Formula & Symmetry & Case & Functional & Remark & Result \\
\hline
(-111) facet of monoclinic HfO2 hydroxylated to 2.3 terminal and 2.3 bridging OH sites per nm² & - & band of the skeletal bend at CH bonded to two C (the 2nd highest in wavenumber of 3 such; one mode per cell) at the reacting site after the step OH* + aniline → NHPh* + H2O, A_cell = 1.3 nm² & rev-vdW-DF2 & not checked against measurements; the product may have lower forms & IIR per cell (E ⊥ surface) 0.6 km/mol \\
a 3-atom In cluster on monolayer 1T-PtSe2 & - & lowest form found, unreacted with the surface & rev-vdW-DF2 & the same calculation in r2SCAN+rVV10 missed its lab check & cluster binding energy per atom vs. separated adatoms on the surface (positive = bound) 0.03 eV; dissociation energy for loss of one atom as an isolated adatom 0.13 eV; binding energy per atom relative to free atoms (positive = bound) 1.85 eV \\
amorphous Ga-Zn oxide (Ga:Zn = 1:5) & - & O atom (bonded to 2 Ga and 2 Zn; to 2 Ga and 1 Zn without the defect; 2.33 Å from the defect) at an O vacancy holding two H (charge +2; as one H on metal and a hydroxyl; the missing O was bonded to 1 Ga and 3 Zn; nearest metals Ga at 1.8 Å, Zn at 1.9 Å, Zn at 2.5 Å, Ga at 3.2 Å and Zn at 3.2 Å) & HSE06 on r²SCAN geometries & such values missed their lab check; a learned potential made the glass & ¹⁷O quadrupolar coupling constant C_Q -3.96 MHz \\
otherwise clean Ge(001)-2×1 & - & reaction NH2* → NH* + H* (decomposition of an adsorbed fragment; the group's H moves to a surface Ge atom that is two bonds from its site, and its N atom bonds to a surface Ge atom that is bonded to its site) at neighbouring atoms of two dimers in one row (Ge-NH2 and Ge-H), 2.56 nm² cell & transition-state theory on rev-vdW-DF2//r²SCAN+rVV10 & r2SCAN+rVV10 missed its lab check on barriers; a spin crossing wasn't calculated; a state with two lone dangling bonds may have a lower, spin-polarized form; may be too high, as neighbouring dimers tilt alike at a saddle & log10(k/s⁻¹) at 300 °C -2.5; log10(k/s⁻¹) at 400 °C -0.3; log10(k/s⁻¹) at 500 °C 1.3 \\
amorphous mixed oxide of indium, gallium and zinc in the atomic proportions 1:4:1 & - & In atom (bonded to 5 O at 2.08 to 2.29 Å), melt-quench model no. 5, without defects & r2SCAN & such values missed their lab check, which had only other elements; a learned potential made the glass & ¹¹⁵In NMR quadrupolar coupling parameter C_Q -266 MHz; EFG asymmetry parameter η 0.23 \\
bare C54-TiSi2(001) & - & surface Si atom (bonded to 2 Si and 3 Ti, and to O of the adsorbate; level with the adsorbate-free surface's top heavy atom) beside intact adsorbed HCHO, coverage 0.64 per nm² & r²SCAN ΔSCF on r²SCAN+rVV10 geometries & its lab check passed, but had no case like this; the thin slab distorts; the surface is metastable, as it has a lower form & Si 2p3/2 core-level binding energy relative to EF (calibrated against one experimental peak) 99.79 eV; Si 2p3/2 relative binding energy (substrate line set to zero) 0.81 eV; initial-state contribution to the Si 2p3/2 core-level shift relative to the substrate peak 0.76 eV; screening component of the substrate-referenced silicon 2p3/2 binding-energy shift 0.05 eV \\
gaseous Cr(C2H4)(CO)4 & - & name: tetracarbonyl(ethylene)chromium & PBE0-D3(BJ)//ωB97X-D3(BJ) & not checked against measurements; the double hybrid and the other functionals disagree; a ground state's spin is unsure & AIE 7.47 eV \\
one S atom on a free-standing trigonal prismatic (1H) WSe2 monolayer with one top-plane Se atom removed & - & - & transition-state theory on rev-vdW-DF2 on r²SCAN+rVV10 geometries & not checked against measurements; bonds of the sheet break open; the atom probably desorbs more easily than it passes; rough, by a factor of ten or more; no tunnelling & log10 k_pen (s⁻¹), from where it lands from above, 25 °C -101.0; log10 k_pen (s⁻¹), from where it lands from above, 400 °C -37.4 \\
Si–N bond-breaking reaction of Si(NHSiH3)2(NH2)-NH2 (a cluster representing silicon nitride) with HF and HCl in water & - & with 3 extra water molecules treated explicitly, 1 mol L⁻¹ preassembled etchant, via an associative pathway & ωB97M-V/SMD//B3LYP-D4 & this method missed its lab check & Gibbs free energy of association of the separated reactants into the reactant complex at 25 °C -27.6 kJ/mol; ΔG_TS1 relative to the sum of the isolated reactants (Si–F bond making, T = 25 °C) -18.4 kJ/mol; Gibbs free energy of the intermediate (adduct) relative to the separated reactants at 25 °C -116.2 kJ/mol; relative free energy of TS2 at 25 °C (Si-N cleavage, separated reactants taken as zero) -62.6 kJ/mol; product-complex free energy at 25 °C, referenced to the free reactants -155.3 kJ/mol \\
monoclinic Ga2O3 & - & Be-Fe pair (Be_{Ga}–Fe_{Ga}), charge -1, spin 5/2, on the Ga site with 4 O at a mean 1.84 Å and the Ga site with 6 O at a mean 2.00 Å, about C1 symmetry, nucleus: Be with 4 O at 1.65 to 1.81 Å, part of the defect, 3.17 Å from the atom with the most spin & r²SCAN on HSE06 geometries & - & ⁹Be isotropic hyperfine interaction constant a -0.27 MHz; dipolar hyperfine coupling constant T of ⁹Be (A∥ = a_iso + 2T) -0.37 MHz; beryllium-9 nuclear quadrupole coupling constant (NQCC) 0.34 MHz; net unpaired spin inside the atomic Voronoi polyhedron 0.007 electrons \\
polar orthorhombic (Pca21) ZrO2 with Ba on 3.12% of the cation sites and Mo on 3.12% of the cation sites & - & stress-free, one quasi-random Zr30BaMoO64 cell, uniform polarization reversal through the tetragonal structure & HSE06 on r²SCAN+rVV10 geometries & - & calculated band gap Eg (at the transition state) 3.41 eV \\
Ta4N5 & I4/m & Rh dopant on a Ta site & optB86b-vdW on r²SCAN geometries & not checked against measurements & dissolution energy of Rh with elemental bulk Rh and Ta as reference states 4.78 eV \\
HfC & Fm-3m & Al diffusion by exchange with a vacancy, Hf-site substitutional–vacancy pair, vacancy also on the Hf site & r2SCAN & not checked against measurements & impurity–vacancy binding energy (positive if attractive) 1.29 eV \\
initially adsorbate-free β-Si3N4(0001) surface in a rearranged configuration, at an adsorbed HF loading of 1.3/nm² & - & reaction HF(g) → HF(surface, split or whole), A = 1.50 nm² per surface cell & rev-vdW-DF2//r²SCAN+rVV10 & not checked against measurements; its edge-sharing tetrahedra may be unusually reactive & mean energy of reaction for building up this coverage from zero -3.99 eV; average ΔE of reaction over the coverage range from 0.7 per nm² to the present coverage -4.01 eV \\
amorphous In-Zn-O with In:Zn = 1:2 & - & In atom (bonded to 5 O; 3.96 Å from the defect) at an O vacancy with one H 4.2 Å away (charge -1; as H on metal; the missing O was bonded to 2 In and 2 Zn; the metals nearest to the vacant site are In at 1.6 Å, Zn at 2.0 Å, Zn at 2.5 Å, In at 3.1 Å and Zn at 3.3 Å) & r2SCAN & such values missed their lab check, which had only other elements; a learned potential made the glass; it may ionize in a larger cell; metals trap two of the electrons, and in HSE06 such forms are almost never as stable as charge +1 & ¹¹⁵In NMR quadrupolar coupling parameter C_Q -231 MHz; EFG asymmetry parameter η 0.82 \\
NiSi(010) (clean surface, Pnma indexing, b = shortest axis) & - & C atom (bonded to 3 H and C; one of 4 alike) of intact adsorbed Zr(NEtMe)4, adsorbed at an areal density of 0.44/nm² & PBEsol ΔSCF on r²SCAN+rVV10 geometries & its lab check passed, but had no case like this; the thin slab distorts; the surface is metastable, as it has a lower form; partly dissociated, with a bond stretched by over 18% & C 1s core-level binding energy relative to EF (calibrated against one experimental peak) 284.59 eV \\
aqueous acid–base equilibrium [Y(C6H5O7)(H2O)5] ⇌ H⁺ + [Y(C6H4O7)(H2O)5]⁻ & - & ligand, in any protonation state: citrate & LC-ωPBE-D3(BJ)/SMD//B3LYP-D4 with no outer waters and a literature proton hydration energy & the same calculation in ωB97M-V/SMD missed its lab check; the method's mean absolute error on like measurements is 4.1 log units & negative base-10 logarithm of the acid dissociation constant at 25 °C 15.3 \\
reaction Ru(EtCp)(dmpd)(g) + 13/3 HCHO(g) → Ru(s) + 7 C2H2(g) + 13/3 CO(g) + 22/3 H2(g) & - & dmpd: 2,4-dimethylpentadienyl & rev-vdW-DF2 & this method missed its lab check, putting depositions too far uphill & electronic reaction energy ΔEr 19.19 eV; Gibbs free energy change at 200 °C for gaseous reactants and products each at 1 bar 7.87 eV; Gibbs free energy change at 300 °C for gaseous reactants and products each at 1 bar 5.93 eV; Gibbs free energy change at 400 °C for gaseous reactants and products each at 1 bar 3.97 eV \\
manganese adatom on iridium (110) & - & - & transition-state theory on r²SCAN+rVV10 with PBEsol's prefactor & this method missed its lab check on barriers; the slab's magnetism may be an artefact; the prefactor is assumed, and may be tenfold off & exchange rate per path with a surface atom at 25 °C 5.4e-07 s⁻¹; exchange rate per path with a surface atom at 100 °C 0.0031 s⁻¹; exchange rate per path with a surface atom at 250 °C 59 s⁻¹; exchange rate per path with a surface atom at 400 °C 14000 s⁻¹ \\
SiH3/NbSi2(10-12) (Si termination, CH3 precoverage 7.8 nm⁻²) & - & lateral cell area: 1.53 nm² & r²SCAN+rVV10//rev-vdW-DF2 & the same calculation in rev-vdW-DF2 missed its lab check on clean surfaces; the surface itself rearranges; the layer rearranges into a higher form than its reference, and a lower one may exist; may include a further rebuilding of the surface & formation energy (reference species: SiH4(g), H2(g)) -0.38 eV; change in adsorption energy relative to the clean surface (positive = weaker binding) 0.60 eV \\
(Zn, Sn)-codoped GaN in the rocksalt structure (25% and 25% of cation sites, respectively) & - & fully relaxed, single Ga24Zn12Sn12N48 SQS & r²SCAN+rVV10 & not checked against measurements & cell parameter a 4.357 angstrom \\
GaP & F-43m & Cu_i at the Ga-terminated core of the 30° Shockley partial, Burgers vector 1/6⟨112⟩, line along ⟨110⟩, glide plane (111), core structure: glide set, with its core atoms paired along the line, one defect per 15.4 Å of line & HSE06 on r²SCAN geometries & the same calculation in r2SCAN missed its lab check in Si; includes the potential of a charged line, which depends on the cell & binding energy to the dislocation (positive = attractive) at a Fermi level 0.71 eV above the VBM 0.76 eV; binding energy to the dislocation (positive = attractive) at a Fermi level 1.96 eV above the VBM 1.15 eV \\
diffusion of the pair of substitutional Cl and a vacancy on Si sites along the coincidence interface of Si-terminated NiSi2(111) with Ti-terminated TiN(111) & - & near-coincidence 7:12 cell, rotated through 10.9°, TiN layer under -2.8% and -2.8% in-plane strain & RPBE & the same calculation in r2SCAN missed its lab check; an idealized interface & migration energy along [-101] 2.45 eV; migration energy along [1-21] 2.45 eV; minimum migration barrier over directions, relative to the bulk value 0.89 eV; migration barrier in the easiest direction minus the bulk's, plus the segregation energy -0.13 eV \\
gas-phase abstraction Al(CH3CH(CH3)O)(CH3)2 + Br → Al(CH3CH(CH3)O)(CH2)(CH3) + HBr & - & - & PBE0-D3(BJ)//ωB97X-D3(BJ) & the same calculation in ωB97M-V missed its lab check on activation energies; the saddle lies below the separated products & enthalpy of activation at 298 K (doublet pathway, from separated reactants) 21.9 kJ/mol \\